Simulation summary

hybrid DFT (HSE06) predicts that Ru on Zn's site in zinc-blende ZnSe [F-43m] has a nearest-neighbor Ru-Se distance (charge state +2) of 2.36 Å, a displacement of Ru from the lattice site in charge state +2 of 0.07 Å, a nearest-neighbor Ru-Se distance (charge state +1) of 2.40 Å, a displacement of Ru from the lattice site in charge state +1 of 0.09 Å, a nearest-neighbor Ru-Se distance (charge state 0) of 2.42 Å and a displacement of Ru from the lattice site in charge state 0 of 0.01 Å.